Calculated properties

MnP-type PdGe [Pnma] by DFT-r2SCAN (remark: doubtful: it includes the strain energy of another functional's geometry) => energy of formation -0.4 eV/atom
cubic ordered Si0.5Sn0.5 [Pm-3m, no. 221] by DFT-r2SCAN => energy of formation 0.7 eV/atom